DFT results

r2SCAN gives a complex of the C self-interstitial and an interstitial H atom (C(i)–H(i)) in 4H-SiC (space group P63mc, #186) (4H polytype, charge -1, C1 symmetry, local vibrational mode: the 6th highest of 7 found about its light atoms, mostly of atoms other than the defect's H and C, in a phonon gap) (remark: its lab check passed, but had no case like this; further local modes may be missing) a harmonic isotope shift ν(¹³C) − ν(¹²C) for substitution of the defect C atom of -1.5 1/cm and an isotope shift of the harmonic wavenumber (¹³C in place of ¹²C at a nearby C) of -6.7 cm-1. r2SCAN gives O on Si's site in diamond cubic Si (space group Fd-3m) (charge 0, C2v symmetry, local vibrational mode: the highest of 2, an asymmetric Si-O-Si stretch) an isotopic shift in harmonic frequency when the defect's ¹⁶O is replaced by ¹⁸O of -37.4 1/cm.